DFT results

compound, case, functional, remark, result
α-cristobalite SiO2(101) with 4.9 Q³ silanols/nm², "N atom (bonded to 2 C and Al; accepting an H bond from O; one of 2 alike) of intact adsorbed Al(NMe2)3, θ = 0.61 nm⁻²", r2SCAN+rVV10, "at best metastable, as a reacted form is lower", "N-C bond distance 1.47 angstrom; N-Al bond distance 1.86 angstrom; accepted H-bond length (H···acceptor, O donor) 1.68 angstrom; height above the topmost non-hydrogen atom of the adsorbate-free surface 1.6 angstrom"
bare NiAl(110) surface, "N atom (bonded to 2 C and Si, and to Al of the surface) of intact adsorbed SiH2(NMe2)2, θ = 1.08 nm⁻²", r2SCAN+rVV10, -, N-C bond distance 1.48 angstrom; N-Si bond distance 1.82 angstrom; d(N–Al_surf) 2.16 angstrom; height above the topmost non-hydrogen atom of the adsorbate-free surface 2.3 angstrom
bare RuAl(110) surface, "N atom (in C8H24N4Ta; bonded to 2 C and Ta, and to Ru of the surface; one of 2 alike) of reacted Ta(NMe2)5 (split into C8H24N4Ta (on Al and Ru), C2H5N (on Al and Ru) and H (on Ru)), θ = 1.00 nm⁻²", r2SCAN+rVV10, other products may be lower, N-C bond distance 1.46 angstrom; N-Ta bond distance 2.17 angstrom; d(N–Ru_surf) 2.20 angstrom; height above the topmost non-hydrogen atom of the adsorbate-free surface 2.5 angstrom
clean Ir(111) surface, "N atom (in C9H17N2Zr; bonded to 2 C and Zr, and to Ir of the surface; one of 2 alike) of reacted ZrCp(NMe2)3 (split into C9H17N2Zr (on Ir) and C2H6N (on Ir)), θ = 0.98 nm⁻²", r2SCAN+rVV10, other products may be lower, N-C bond distance 1.47 angstrom; N-Zr bond distance 2.19 angstrom; d(N–Ir_surf) 2.18 angstrom; height above the topmost non-hydrogen atom of the adsorbate-free surface 2.3 angstrom
gaseous (tert-butylimido)tris(dimethylamido)tantalum (Ta(NtBu)(NMe2)3), "N atom (bonded to 2 C and Ta; one of 3 alike), isolated molecule", r2SCAN+rVV10, -, N-C bond distance 1.45 angstrom; N-Ta bond distance 2.00 angstrom
"Ru(0001)-p(2×2)-O (θ = 1/4, hcp sites)", "N atom (bonded to 2 C and Zr; one of 2 alike) of intact adsorbed ZrCp(NMe2)3, θ = 0.99 nm⁻²", r2SCAN+rVV10, -, N-C bond distance 1.45 angstrom; N-Zr bond distance 2.10 angstrom; height above the topmost non-hydrogen atom of the adsorbate-free surface 3.7 angstrom
clean C54 TiSi2(001) surface, "N atom (bonded to 2 C and Si) of intact adsorbed SiMe2(NMe2)2, θ = 0.64 nm⁻²", r2SCAN+rVV10, "the thin slab distorts; the surface is metastable, as it has a lower form", N-C bond distance 1.45 angstrom; N-Si bond distance 1.73 angstrom; height above the topmost non-hydrogen atom of the adsorbate-free surface 3.1 angstrom
bare a-InGaZnO4, "N atom (bonded to 2 C and Ta, and to Ga of the surface) of intact adsorbed Ta(NMe2)5, θ = 0.86 nm⁻²", r2SCAN+rVV10, "one small patch, and a learned potential made the glass; partly dissociated, with a bond stretched by over 18%; at best metastable, as a reacted form is lower; a bond of the surface opens", N-C bond distance 1.49 angstrom; N-Ta bond distance 2.48 angstrom; d(N–Ga_surf) 1.91 angstrom; height above the topmost non-hydrogen atom of the adsorbate-free surface -0.2 angstrom
hydroxyl-covered monoclinic ZrO2(-111) with a bridging OH density of 4.5 × 10¹⁴ cm⁻², "N atom (bonded to 2 C and Si, and to Zr of the surface; one of 2 alike) of intact adsorbed SiMe2(NMe2)2, θ = 0.75 nm⁻²", r2SCAN+rVV10, a bond of the surface opens, N-C bond distance 1.48 angstrom; N-Si bond distance 1.80 angstrom; d(N–Zr_surf) 2.65 angstrom; height above the topmost non-hydrogen atom of the adsorbate-free surface 1.1 angstrom
amorphous HfO2 with 6.7 OH groups/nm², "N atom (bonded to 2 C and Hf; accepting an H bond from O) of intact adsorbed HfCp(NMe2)3, θ = 0.84 nm⁻²", r2SCAN+rVV10, "one small patch, and a learned potential made the glass; at best metastable, as a reacted form is lower; a bond of the surface opens", "N-C bond distance 1.46 angstrom; N-Hf bond distance 2.08 angstrom; accepted H-bond length (H···acceptor, O donor) 1.78 angstrom; height above the topmost non-hydrogen atom of the adsorbate-free surface 1.1 angstrom"
4H-SiC, "(N(i) + P(Si)) complex, 4H host, defect with charge 0 and Cs point-group symmetry", RPBE at r2SCAN's lattice, -, N–C bond length at the defect 1.424 angstrom; P–N bond length at the defect 1.582 angstrom
clean Mo(110) surface, "N atom (in C8H24N4Ta; bonded to 2 C and Ta, and to Mo of the surface; one of 3 alike) of the adsorbed product of the step Ta(NMe2)5 → Ta(NMe2)4* + NMe2*, θ = 0.89 nm⁻²", r2SCAN+rVV10, the product may have lower forms, N-C bond distance 1.47 angstrom; N-Ta bond distance 2.08 angstrom; d(N–Mo_surf) 2.31 angstrom; height above the topmost non-hydrogen atom of the adsorbate-free surface 2.4 angstrom
amorphous Al2O3 with 7.2 OH groups/nm², "N atom (in C6H19AlN3; bonded to 2 C and Al, and to Al of the surface) of reacted Al(NMe2)3 (turned into C6H19AlN3 (with H from the slab, on Al and O)), θ = 0.90 nm⁻²", r2SCAN+rVV10, "one small patch, and a learned potential made the glass; the surface is metastable, as it has a lower form; other products may be lower", N-C bond distance 1.47 angstrom; N-Al bond distance 1.90 angstrom; d(N–Al_surf) 2.10 angstrom; height above the topmost non-hydrogen atom of the adsorbate-free surface 0.1 angstrom
hydroxylated (001) surface of anatase TiO2 with 4.7 terminal OH groups per nm², "N atom (in C8H25HfN4; bonded to 2 C and Hf; one of 2 alike) of reacted Hf(NMe2)4 (turned into C8H25HfN4 (with H from the slab, on O and Ti)), θ = 0.78 nm⁻²", r2SCAN+rVV10, the real surface's full reconstruction is left out; other products may be lower, N-C bond distance 1.45 angstrom; N-Hf bond distance 2.06 angstrom; height above the topmost non-hydrogen atom of the adsorbate-free surface 2.1 angstrom